band alignment (HSE06, as a correction to r2SCAN+rVV10) gives the (100) surface of HfSiO4 (I41/amd) (against: Si) a HSE06 conduction-band discontinuity Ec − Ec(Si) of 2.50 eV, a hole barrier Φh from Si at the HSE06 level of 3.65 eV and a min(CBO, VBO) vs. Si (HSE06) of 2.50 eV.